At the HSE06 + SOC level, Si/Si₁₋ₓGeₓ (x = 0.8125) (substrate: Si₀.₇₅Ge₀.₂₅(001)) shows a conduction band lineup (Si₀.₁₈₇₅Ge₀.₈₁₂₅ measured from Si) of 0.455 eV, a valence band lineup (Si measured from Si₀.₁₈₇₅Ge₀.₈₁₂₅) of -0.725 eV, a calculated band gap E_g of Si of 0.961 eV and a calculated band gap E_g of Si₀.₁₈₇₅Ge₀.₈₁₂₅ of 0.692 eV. According to DFT (r2SCAN), Hf₂Mn₃Ni (R3̄m) has a V/N of 15.4 A^3/atom. At the r²SCAN+rVV10 level, a WTeSe/ZrSSe van der Waals heterostructure shows an interlayer binding energy of 15.7 meV/Å^2, a vdW gap width of 3.48 Å and an interfacial dipole step ΔV of -0.105 eV. At the r²SCAN+rVV10 level, the Fe (110)/MgO (001) interface (remark: this method failed a lab check: a work of adhesion's change between two substrates) shows an ideal work of separation of 0.900 J m⁻², an effective work of adhesion min(W_sep, 2γ_metal) of 0.896 J m⁻² and a Young–Dupré contact angle of 133 deg. Measurements on Fe on MgO find a work of adhesion of 1.11 J/m² (liquid metal, in vacuum, sessile drop contact angle). At the r²SCAN+rVV10 with HSE06 band edges level, rhombohedral KPrO₂ (101̄4) on top of tetragonal CuGaS₂ (110) (remark: 4f levels left out) shows a valence band lineup (KPrO₂ measured from CuGaS₂) of -0.765 eV and a conduction band lineup (KPrO₂ measured from CuGaS₂) of 2.08 eV. At the r²SCAN+rVV10 level, an orthorhombic SrV₂O₆ (001)/orthorhombic Al₂TiO₅ (010) stack shows an ideal work of separation of 1.32 J m⁻², a shortest interfacial contact distance of 1.97 Å and an interface dipole barrier of -0.904 eV. At the r²SCAN+rVV10 level, a body-centered cubic Li (110)/α-Ti₃AlC₂ (0001) stack shows an ideal work of separation of 2.01 J m⁻², a shortest interfacial contact distance of 2.79 Å and a contact potential difference V_CPD of -1.58 eV. According to r²SCAN+rVV10 with HSE06 band edges, orthorhombic MgGeN₂ (010) on top of hexagonal MoSe₂ (0001) has a valence band lineup (MgGeN₂ measured from MoSe₂) of -1.19 eV and a conduction band lineup (MgGeN₂ measured from MoSe₂) of 1.58 eV. According to r²SCAN+rVV10, the ML SnS/ZrSiSe interface has an unrelaxed work of separation W_sep of 0.331 J m⁻², a height of the monolayer above the substrate surface of 3.21 Å, a WF of the contact of 4.89 eV and a ΔE_vac on adding the sheet of -0.139 eV. According to r²SCAN+rVV10, P4/mmm CoPt(001) on P-3m1 SnS2(0001) (remark: this method failed a lab check: work of separation) has an ideal work of separation of 2.49 J m⁻². According to r²SCAN+rVV10 with HSE06 band edges, Ia-3 Lu2O3(100) on P4/nmm SnO(001) has a valence band lineup (Lu₂O₃ measured from SnO) of -3.98 eV and a conduction band lineup (Lu₂O₃ measured from SnO) of 1.50 eV. According to r²SCAN+rVV10 with HSE06 band edges, cubic Cu₃NbSe₄ (110) on top of cubic Li₂S (110) has a valence band lineup (Cu₃NbSe₄ measured from Li₂S) of 1.19 eV and a conduction band lineup (Cu₃NbSe₄ measured from Li₂S) of -0.983 eV. According to DFT (r2SCAN), Zr3SiO8 (I-42m) has a modulus of elasticity in shear of 40 GPa and a Young's modulus of elasticity of 114 GPa. At the r²SCAN+rVV10 level, a monoclinic Cu₂SnS₃ (010)/monoclinic Y₂SiO₅ (201̄) stack shows an ideal work of separation of 0.860 J m⁻², a shortest interfacial contact distance of 2.05 Å and an interface dipole barrier of 1.85 eV. According to r²SCAN+rVV10, a monoclinic Y₂MoO₆ (100)/orthorhombic PdS₂ (001) stack has an ideal work of separation of 0.420 J m⁻², a shortest interfacial contact distance of 2.83 Å and an interface dipole barrier of 0.238 eV. According to r²SCAN+rVV10 with HSE06 band edges, P63/mmc MoSe2(0001) on F-43m GaAs(110) has a valence band lineup (MoSe₂ measured from GaAs) of -0.0728 eV and a conduction band lineup (MoSe₂ measured from GaAs) of 0.0227 eV. At the HSE06 with r²SCAN's spin-orbit shift level, a WSi₂N₄/MoS₂ van der Waals heterostructure shows a calculated band gap E_g of MoS₂ of 2.07 eV and a calculated band gap E_g of WSi₂N₄ of 2.73 eV. At the r²SCAN+rVV10 level, a face-centered cubic Pt (111)/cubic CdS (111)A stack (remark: this method failed a lab check: work of separation) shows an ideal work of separation of 2.00 J m⁻². According to r²SCAN+rVV10, a hexagonal MnTe (0001)/cubic SiGe (110) stack has an ideal work of separation of 1.26 J m⁻², a shortest interfacial contact distance of 2.53 Å and an interface dipole barrier of 0.336 eV. According to r²SCAN+rVV10, an orthorhombic CoB (001)/cubic TiN (100) stack, fit 2 has an ideal work of separation of 2.76 J m⁻², a shortest interfacial contact distance of 1.95 Å and a contact potential difference V_CPD of 2.47 eV. At the r²SCAN+rVV10 level, P-3m1 SnS2(0001) on Immm Sr2PdO3(001) shows an ideal work of separation of 0.556 J m⁻², a shortest interfacial contact distance of 3.15 Å and an interface dipole barrier of 2.53 eV. At the r²SCAN+rVV10 level, a face-centered cubic Pd (111)/trigonal HfS₂ (0001) stack (remark: this method failed a lab check: work of separation) shows an ideal work of separation of 1.30 J m⁻². According to r²SCAN+rVV10, the ML GeS/VN (100) interface has an unrelaxed work of separation W_sep of 0.883 J m⁻², a height of the monolayer above the substrate surface of 2.61 Å, a WF of the contact of 3.77 eV and a ΔE_vac on adding the sheet of -0.0656 eV. At the r²SCAN+rVV10 level, In₅P₃S₃ (010) (Cm) shows a surface energy per unit area of 0.73 J m⁻².